an O vacancy with 2 N in place of 2 O beside it near the interface of Al2O3 on GaN(0001), 0.8 Å into the amorphous Al2O3 from interface 1, the Ga face, (0001), of GaN against Al2O3 by HISS (remark: one site in one model; a lower structure may be missing; the defect moves or rebonds away from this site; includes a wider rearrangement of the stack; not checked against measurements) => passivation reaction energy (negative if exothermic) exchanging atoms with N2 molecules and O2 molecules (Fermi level at mid-gap of GaN) 6.87 eV
an O vacancy with 2 N in place of 2 O beside it near the interface of Al2O3 on cation-terminated In0.5Ga0.5As(001), 0.1 Å into the In0.5Ga0.5As from interface 1, the upper cation-terminated (001) face of In0.5Ga0.5As against Al2O3 by r²SCAN (remark: one site in one model; not checked against measurements) => passivation reaction energy (negative if exothermic) exchanging atoms with N2 molecules and O2 molecules (Fermi level at mid-gap of In0.5Ga0.5As) 8.48 eV